* manganese(II) metasilicate clinopyroxene, O 1s level: r2SCAN+U binding energy from the valence band top 530.50 eV